Computed values

formula, method, remark, DC dielectric constant
amorphous La83Zr17 oxide, r²SCAN, a learned potential made the glass, 27.919
"amorphous ZnO-In2O3 (28.2 mol% In2O3, balance ZnO)", r²SCAN, a learned potential made the glass, 15.113
amorphous HfO2-ZrO2-Y2O3 (molar ratio 63.2:33.2:3.6), r²SCAN, a learned potential made the glass, 20.336
amorphous Si86Ca8B6 oxynitride with 79% N, r²SCAN, a learned potential made the glass, 8.148
amorphous B2O3-SiO2-Al2O3-BaO (molar ratio 17.4:34.9:16.8:30.9), r²SCAN, a learned potential made the glass, 7.567
amorphous Si52Sr35Ca13 oxide, r²SCAN, a learned potential made the glass, 8.482
amorphous HfO2-TiO2 (molar ratio 67:33), r²SCAN, a learned potential made the glass, 22.255
amorphous Si22Ge19Te59, r²SCAN, a learned potential made the glass, 15.000
amorphous Ta77Y23 oxide, r²SCAN, a learned potential made the glass, 18.925
amorphous Hf0.91Zr0.09O1.11N0.6, r²SCAN, a learned potential made the glass, 23.436
amorphous Si0.3Zr0.27Hf0.24Al0.19O1.14N0.51, r²SCAN, a learned potential made the glass, 16.275
amorphous Si0.65Al0.21B0.14O0.68N0.76, r²SCAN, a learned potential made the glass, 6.880
amorphous Se53Ge36P11, r²SCAN, a learned potential made the glass, 13.093
amorphous In38Zn30Sn23Hf9 oxide, r²SCAN, a learned potential made the glass, 16.496
amorphous SiO2-B2O3 (molar ratio 91.3:8.7), r²SCAN, a learned potential made the glass, 3.636
amorphous B2O3-Al2O3 (molar ratio 57:43), r²SCAN, a learned potential made the glass, 5.722
amorphous Al0.64Hf0.36ON0.45, r²SCAN, a learned potential made the glass, 14.033
amorphous HfO2-Ta2O5 (molar ratio 77.3:22.7), r²SCAN, a learned potential made the glass, 20.059
amorphous Si0.65Al0.3B0.05O0.63N0.8, r²SCAN, a learned potential made the glass, 7.807
amorphous Ti61Ta28Nb6Ba5 oxide, r²SCAN, a learned potential made the glass, 24.342
amorphous Hf77Nb23 oxide, r²SCAN, a learned potential made the glass, 19.323
amorphous La2O3-Al2O3-SiO2 (molar ratio 61.3:18.9:19.8), r²SCAN, a learned potential made the glass, 19.483
amorphous Ge24Si16Sb15Te45, r²SCAN, a learned potential made the glass, 22.524
amorphous Ta2O5-MgO-Al2O3 (molar ratio 42.9:49.6:7.5), r²SCAN, a learned potential made the glass, 15.050